Computed values

initially adsorbate-free Mo(110) slab with H added at an areal density of 14.3 nm⁻², recoil ejection of Mo from the surface, Mo pushed directly away from the surface along its normal, 10 Mo-Mo and 3 Mo-H bonds holding it, 1.08 Å beneath the uppermost atom, 0.84 nm² cell at 0 K
functional: r2SCAN molecular dynamics
remark: not checked against measurements
outward kinetic energy left to the Mo once it has escaped (estimated after a recoil of 8.582 eV): 0.26 eV
outward kinetic energy left to the Mo once it has escaped (estimated after a recoil of 11.32 eV): 3.15 eV